[r2SCAN+rVV10] a single Al adatom at a close-packed step of Rh(100) (remark: this method missed its lab check on barriers; the program warned about an electronic state; the slab's magnetism may be an artefact): hop barrier on the terrace at the top of the step = 1.040 eV, step-edge diffusion barrier (hopping along the step's foot) = 0.690 eV, step-descent barrier by hopping, from the upper step edge = 1.333 eV, E_ES (hopping), descent saddle relative to terrace saddle = 0.420 eV, descent saddle-point energy for the exchange mechanism, relative to the upper-edge adsorption site = 1.070 eV, saddle-point energy for step descent by exchange relative to the terrace-diffusion saddle point = 0.156 eV
[HSE06 on r2SCAN geometries] a-InGaO (In:Ga = 3:1), O atom (bonded to 2 In and 1 Ga; 1.89 Å from the defect) at interstitial H (charge +1; as a hydroxyl; nearest metals Ga at 2.5 Å, In at 2.5 Å, Ga at 2.7 Å, In at 2.7 Å and Ga at 3.0 Å) (remark: such values missed their lab check; a learned potential made the glass; includes a lasting rearrangement of the glass): ¹⁷O quadrupole coupling constant (C_Q) = 4.61 MHz